With optB88-vdW//rev-vdW-DF2, we obtain for the reaction Ru(CH2CHCH2)2(cod)* → Ru(CH2CHCH2)(CH2CHCH)(cod)* + H* on Ru(0001) precovered with 7.5 NH per nm² (1.59 nm² cell, cod: 1,5-cyclooctadiene) (remark: the same calculation in rev-vdW-DF2 missed its lab check on clean surfaces' barriers; the layer has a lower arrangement that the search missed) a forward barrier E_a,fwd, referenced to the adsorbed reactant of 0.45 eV.

With RPBE//rev-vdW-DF2, we obtain for decomposition of surface-bound SiHOC(CH3)(CHC(CH3)(O)) to adsorbed acetylacetonate and adsorbed SiH on iridium (100) (acac: acetylacetonate) a forward barrier E_a,fwd, referenced to the adsorbed reactant of 0.23 eV.

With optB88-vdW//rev-vdW-DF2, we obtain for the reaction Mo(C6H6)(CO)3* → Mo(cyclo[CCHCHCHCHCH])(CO)3* + H* on Mo(110) precovered with 1.7 C6H6 per nm² (1.75 nm² cell) (remark: the same calculation in rev-vdW-DF2 missed its lab check on clean surfaces' barriers; the barrier may be too high, as the path starts above the reactants' lowest state) a forward barrier E_a,fwd, referenced to the adsorbed reactant of 2.19 eV and a transition-state level on the energy profile, with the gas-phase reactant as zero of -2.99 eV.

Calculations on the bond-breaking step RhCl(CO)2* → Rh(CO)2* + Cl* on hydrogen-precovered rhodium (211), 11.2 H nm⁻² (1.07 nm² cell) with rev-vdW-DF2 (remark: this method missed its lab check on clean surfaces' barriers; the barrier may be too high, as the path starts above the reactants' lowest state) yield a forward barrier E_a,fwd, referenced to the adsorbed reactant of 0.45 eV.